Compound, Symmetry, System, Method, "Nearest-neighbour C–Cd distance, charge state 0 [Å]", "Δr(C) from the lattice site, q = 0 [Å]", "Nearest-neighbour C–Cd distance, charge state -1 [Å]", "Δr(C) from the lattice site, q = -1 [Å]", "Nearest-neighbour C–Cd distance, charge state -2 [Å]", "Δr(C) from the lattice site, q = -2 [Å]"
zinc-blende CdS, F-43m, C on S's site, DD-RSH-CAM, 2.27, 0.11, 2.20, 0.10, 2.15, 0.02